Calculated properties

At the DFT (r2SCAN) level, trigonal Cd2SSe (#156) shows an E − E(Cm ordering) of 1.653 meV per atom. According to DFT-PBEsol, In3AlP3As (Amm2) has an E − E(Cm ordering) of 0.721 meV per atom.